amorphous HfO2 with 6.7 OH per nm², reaction Hf(NMe2)4 → HfC8H24N4(H)* (in which the surface's O-H bond parts, with what it took from the surface in brackets; Hf(NMe2)4 = tetrakis(dimethylamido)hafnium) at a full inhibitor layer of (dimethylamino)dimethyl(3,3,3-trifluoropropyl)silane (bound by SiMe2(C2H4CF3)(NMe2) + H* → SiC5H10F3* + C2H7N; 1.7 per nm²), 1.19 nm² cell, gas at 10 Pa; transition-state theory on rev-vdW-DF2//r²SCAN+rVV10 (remark: not checked against measurements; a product has no bond to the surface, and might desorb; one patch of a glass that a learned potential made; the product can fall back, so it assumes a further step that takes 1 s; with estimated vibrations); log10 of the site-normalized net reaction rate in s⁻¹ at 150 °C, with competing channels neglected -21.3; log10 of the site-normalized net reaction rate in s⁻¹ at 250 °C, with competing channels neglected -21.2; log10 of the site-normalized net reaction rate in s⁻¹ at 350 °C, with competing channels neglected -21.1
bare Cu(111), tricarbonyl(trimethylenemethane)ruthenium adsorbed on a full inhibitor layer of p-toluidine (bound by toluidine → C7H8N* + ½ H2; 4.0 per nm²), less one molecule per cell,, 1.48 nm² cell, gas at 10 Pa; transition-state theory on rev-vdW-DF2//r²SCAN+rVV10 (remark: not checked against measurements; with estimated vibrations); common logarithm of the fraction of sites occupied by the intact molecule at equilibrium at 250 °C, disregarding reactions -9.2
TiN(111) with θ(O) = 1 at the next N sites and θ(H) = 1/3 on top of the O, reaction O-H* + Ru(C6H6)(chd) → O-Ru(C6H6)(chd·H)* (Ru(C6H6)(chd) = (benzene)(1,3-cyclohexadiene)ruthenium), 0.93 nm² supercell, gas pressure 10 Pa; transition-state theory on r²SCAN+rVV10 (remark: this method missed its lab check on sticking probabilities; a lower path may exist; the product can fall back, so it assumes a further step that takes 1 s; the saddle may be that of another motion); log10 of the site-normalized net reaction rate in s⁻¹ at 150 °C, with competing channels neglected -9.3; log10 of the site-normalized net reaction rate in s⁻¹ at 250 °C, with competing channels neglected -10.2; log10 of the site-normalized net reaction rate in s⁻¹ at 350 °C, with competing channels neglected -10.9; log10 of the site-normalized net reaction rate in s⁻¹ at 450 °C, with competing channels neglected -11.4
a-Al2O3 (7.2 OH/nm²), reaction C8H11O3Si* + H2 → C8H12O3Si + H* at a full inhibitor layer of trimethoxy(phenyl)silane (bound by SiPh(OMe)3 + H* → SiC8H11O2* + CH4O; 1.8 per nm²), 1.11 nm² supercell, gas pressure 10 Pa; transition-state theory on HSE06-D3(BJ)//r²SCAN+rVV10 (remark: r2SCAN+rVV10 missed its lab check on layers' densities and losses; crowded by its periodic images; one patch of a glass that a learned potential made; other bonds change too; the slab has a lower form; with estimated vibrations); log10 of the rate constant of the reverse reaction in s⁻¹ at 250 °C 9.4
bare W(110), trichloro(cyclopentadienyl)hafnium adsorbed on a full inhibitor layer of butanethiol (bound by BuSH → C4H9S* + ½ H2; 6.1 per nm²), less one molecule per cell,, 1.48 nm² cell; r²SCAN+rVV10 (remark: not checked against measurements; the reference layer relaxed to a lower form); E_ads of the molecule (negative = bound) -0.55 eV
bare Ru(0001), reaction Ru(EtCp)2 → C14H17Ru* + H* (by C-H scission; Ru(EtCp)2 = bis(ethylcyclopentadienyl)ruthenium) at a full inhibitor layer of benzenethiol (bound by PhSH → C6H5S* + ½ H2; 1.9 per nm²), 1.57 nm² cell, gas at 10 Pa; transition-state theory on r²SCAN+rVV10 (remark: not checked against measurements; assumes that the H is carried off; the inhibitors move aside, over an unknown barrier; with estimated vibrations); log10 of the site-normalized net reaction rate in s⁻¹ at 150 °C, with competing channels neglected -2.9; log10 of the site-normalized net reaction rate in s⁻¹ at 250 °C, with competing channels neglected -2.7; log10 of the site-normalized net reaction rate in s⁻¹ at 350 °C, with competing channels neglected -2.5
alpha-cristobalite SiO2(101) with 4.9 surface hydroxyls per nm² present as single silanols, tricarbonyl(trimethylenemethane)ruthenium adsorbed, slab cell with a surface area of 1.63 nm²; transition-state theory on ωB97M-V//r²SCAN+rVV10 (remark: not checked against measurements); activation energy for molecular desorption from the Arrhenius equation at 250 °C 0.48 eV; log10[k_des,mol (s⁻¹)] at 150 °C 11.0; log10[k_des,mol (s⁻¹)] at 250 °C 12.1; log10[k_des,mol (s⁻¹)] at 350 °C 12.8
Si0.5Ge0.5(100)-(2×1), with one H on each dimer atom, reaction Ge-H* + B2H6 → Ge-B2H5* + H2, 1.22 nm² cell; ωB97M-V//r²SCAN+rVV10 (remark: r2SCAN+rVV10 missed its lab check on barriers; one random arrangement of the alloy; other bonds change too); Ea from the adsorbed state 1.46 eV; TS energy relative to separated reactants 1.19 eV
bare Mo(110), reaction MoF6 → MoF4* + F* + F* at a full inhibitor layer of acetic acid (bound by AcOH → C2H3O* + O* + ½ H2; 3.9 per nm²), 1.54 nm² cell, gas at 10 Pa; transition-state theory on rev-vdW-DF2//r²SCAN+rVV10 (remark: not checked against measurements; the adsorbed precursor is ionized, so this holds only at about one per cell; the product can fall back, so it assumes a further step that takes 1 s; with estimated vibrations); log10 of the site-normalized net reaction rate in s⁻¹ at 250 °C, with competing channels neglected 0.7; log10 of the site-normalized net reaction rate in s⁻¹ at 400 °C, with competing channels neglected -2.3; log10 of the site-normalized net reaction rate in s⁻¹ at 550 °C, with competing channels neglected -4.1